Calculated properties

formula; system; theory; remark; (+2/+1) charge transition level above the VBM of amorphous In₂O₃ [eV]; (+1/0) charge transition level above the VBM of amorphous In₂O₃ [eV]; (0/-1) charge transition level above the VBM of amorphous In₂O₃ [eV]
O-site N with added F close to the a-HfO₂/a-In₂O₃ interface; 0.6 Å into the amorphous In2O3 from interface 1; HISS; "one site in one model; a metastable level in HSE06; the glass itself may hold the carrier; includes a wider rearrangement of the stack; its depth differs with its charge; the same calculation in HSE06 missed its lab check"; 2.72; 2.73; 2.76